Simulation summary

Within DFT (r2SCAN), tetragonal CaSr₃S₄ (P4/mmm, tetragonal) is found to have a hole mass (harmonic mean over directions) of 0.561 m_e.
monoclinic Al₂Te₂ClBr (Cm, monoclinic) was studied in rVV10, where its hole mass (harmonic mean over directions) equals 0.514 m_e, its shear modulus (Hill average) equals 7.40 GPa, its Young's modulus (Hill average) equals 19.16 GPa and its Poisson's ratio (Hill average) equals 0.294.
Within SG4, orthorhombic PbZn₄Te₅ (Imm2, orthorhombic) is found to have a hole mass (harmonic mean over directions) of 0.460 m_e.
triclinic ZnGaAlSe₃Te (P1, triclinic) was studied in WC, where its hole mass (harmonic mean over directions) equals 0.308 m_e.
Within DFT (r2SCAN), monoclinic Ba₂Ag₂O₃ (C2/m, monoclinic) (remark: doubtful) is found to have a hole mass (harmonic mean over directions) of 1.853 m_e.
Within SCAN, monoclinic Al₄B₂N₄AsP (Cm, monoclinic) is found to have a hole mass (harmonic mean over directions) of 0.413 m_e.
cubic LiTiPtTl (F4̄3m, cubic) was studied in LMBJ, where its hole mass (harmonic mean over directions) equals 0.947 m_e.
Within SOGGA, orthorhombic In₄GaP₄As (Imm2, orthorhombic) is found to have a hole mass (harmonic mean over directions) of 0.111 m_e.
orthorhombic SnSiO₄ (P222₁, orthorhombic) was studied in DFT (r2SCAN), where its hole mass (harmonic mean over directions) equals 2.853 m_e.
monoclinic Cs₂LaBiSe₄ (P2/m, monoclinic) was studied in vdW-DF-cx, where its hole mass (harmonic mean over directions) equals 0.530 m_e.
monoclinic CdZn₅STe₄Se (Cm, monoclinic) was studied in DFT-PBEsol, where its hole mass (harmonic mean over directions) equals 0.236 m_e, its shear modulus (Hill average) equals 22.57 GPa, its Young's modulus (Hill average) equals 59.26 GPa, its highest zone-centre vibration of the computed cell equals 295.4 cm⁻¹, its energy of mixing from CdZn5SSe5 and CdZn5STe5 in the Cm structure equals 9.756 meV/atom and its Poisson's ratio (Hill average) equals 0.313.
Within DFT-PBEsol, Mo3WO12 (Cm) (remark: doubtful) is found to have a hole mass (harmonic mean over directions) of 1.804 m_e.
Within DFT (r2SCAN), monoclinic Mg₂CdZnS₄ (Cm, monoclinic) is found to have a hole mass (harmonic mean over directions) of 0.758 m_e and a highest zone-centre vibration of the computed cell of 359.2 cm⁻¹.
Within DFT-PBEsol, orthorhombic Y₂ScAlN₄ (Pmmm, orthorhombic) is found to have a hole mass (harmonic mean over directions) of 0.303 m_e, a shear modulus (Hill average) of 128.7 GPa, a Young's modulus (Hill average) of 314.1 GPa, a Poisson's ratio (Hill average) of 0.220 and a longitudinal speed of sound in a polycrystal of 8.357 km/s.
Within DFT (r2SCAN), tetragonal SrMgO₂ (P4/nmm, tetragonal) (remark: doubtful) is found to have a hole mass (harmonic mean over directions) of 1.454 m_e.
triclinic BaSrC₄ (P1̄, triclinic) was studied in DFT (r2SCAN) (remark: doubtful), where its hole mass (harmonic mean over directions) equals 4.190 m_e.
Within LAK, tetragonal CdCoS₂ (P4̄m2, tetragonal) (remark: not the ground state) is found to have a hole mass (harmonic mean over directions) of 0.993 m_e and a largest spin moment on one atom of 2.574 μB.
tetragonal In₂Ga₂AlAs₅ (I4̄m2, tetragonal) was studied in HLE17, where its hole mass (harmonic mean over directions) equals 0.087 m_e.
Within r2SCAN+D4, tetragonal HgMg₄S₅ (I4̄m2, tetragonal) is found to have a hole mass (harmonic mean over directions) of 0.869 m_e.
tetragonal Sr₂HfSe₄ (I4/mmm, tetragonal) was studied in GLLB-SC, where its hole mass (harmonic mean over directions) equals 0.747 m_e.
rhombohedral AgIrS₂ (R3m, rhombohedral) was studied in MVS, where its hole mass (harmonic mean over directions) equals 1.360 m_e.
rhombohedral LiScSnPbO₆ (R3, rhombohedral) was studied in r2SCAN+rVV10 (remark: doubtful), where its hole mass (harmonic mean over directions) equals 2.308 m_e.
Within hybrid DFT (HSE06), trigonal BaCoSiO₆ (P312, trigonal) (remark: not the ground state) is found to have a hole mass (harmonic mean over directions) of 1.392 m_e, a shear modulus (Hill average) of 41.15 GPa, a Young's modulus (Hill average) of 110.4 GPa, an elastic constant C11 of 207.4 GPa, an elastic constant C12 of 124.7 GPa and an elastic constant C13 of 61.54 GPa.
Within DFT-PBEsol, Lu2InBiO6 (R3) is found to have a hole mass (harmonic mean over directions) of 2.722 m_e, a shear modulus (Hill average) of 55.05 GPa, a Young's modulus (Hill average) of 146.7 GPa, an elastic constant C11 of 249.3 GPa and an elastic constant C12 of 137.7 GPa.
In3GaSb4 (P-4m2) was studied in hybrid DFT (HSE06) (remark: doubtful: the gap is so narrow that the bands may be inverted), where its hole mass (harmonic mean over directions) equals 0.044 m_e.
orthorhombic Cs₂Sn₂Br₅Cl (Pmc2₁, orthorhombic) was studied in DFT (r2SCAN), where its hole mass (harmonic mean over directions) equals 1.346 m_e and its highest zone-centre vibration of the computed cell equals 190.2 cm⁻¹.
rhombohedral CaCd₂Zn₂Se₅ (R3m, rhombohedral) was studied in optB88-vdW, where its hole mass (harmonic mean over directions) equals 0.281 m_e.
monoclinic Sr₂La₂Ag₂Se₃S₃ (Cm, monoclinic) was studied in DFT-PBEsol, where its hole mass (harmonic mean over directions) equals 0.473 m_e, its shear modulus (Hill average) equals 23.23 GPa, its Young's modulus (Hill average) equals 60.40 GPa, its highest zone-centre vibration of the computed cell equals 289.3 cm⁻¹, its energy of mixing from SrLaAgSe3 and SrLaAgS3 in the C2/m structure equals 18.73 meV/atom and its Poisson's ratio (Hill average) equals 0.300.
orthorhombic Ba₃MgO₄ (Pmmm, orthorhombic) was studied in r2SCAN+D4, where its hole mass (harmonic mean over directions) equals 0.851 m_e.
CaBiPO6 (P312) was studied in DFT (r2SCAN) (remark: doubtful), where its hole mass (harmonic mean over directions) equals 4.100 m_e.
Within DFT (r2SCAN), cubic Al₈AsN₇ (F4̄3m, cubic) is found to have a hole mass (harmonic mean over directions) of 0.481 m_e, a highest zone-centre vibration of the computed cell of 680.3 cm⁻¹ and an energy of mixing from AlAs and AlN in the F-43m structure of 268.5 meV/atom.
Li2CdPbO4 (I-42m) was studied in DFT-PBEsol (remark: doubtful), where its hole mass (harmonic mean over directions) equals 2.421 m_e.